First-principles data

hybrid DFT (HSE06) run on Ga_As substitutional defect near the Al₂O₃/In₀.₅Ga₀.₅As(110) interface, 9.1 Å into the In0.5Ga0.5As from interface 2, the lower (110) face of In0.5Ga0.5As against Al2O3, at a site bonded to 2 Ga + 2 In (remark: one site in one model; one charge is only metastable; this method missed its lab check; includes rebonding) finished: vertical charge transition level above the In₀.₅Ga₀.₅As VBM (charge +2 → +1) = 0.08 eV, E_rel (q: +2 → +1, after the vertical transition) = 0.30 eV, mass-weighted structural difference between the equilibrium geometries in charge states +2 and +1 = 4.5 amu^½ Å